DFT results

crystal; space group; case; method; calculated band gap [eV]
W5Mo3; P4/mmm; (110) surface, 6.7 Å film; HSE12s; 0.0